* TiPt2S2Se4 [P-3m1], neutral point defect Ti_Pt, pure-element reservoirs, 36-atom supercell: BEEF-vdW (remark: doubtful: it relaxed to a cell whose proportions differ from the given one's by over 8%) formation energy -1.73 eV
* manganese nickel sulfide MnNi2S6 [C2/m], atomically thin sheet, layer number N = 1: rVV10 largest spin moment on one atom 2.787 μB